According to RPBE, C interstitial transport along the (011) twin in C54-structured TiSi2 (with a the shortest axis and c the longest) (remark: not checked against measurements) has a segregation energy relative to the same defect in bulk TiSi2 (negative = favourable) of -0.13 eV.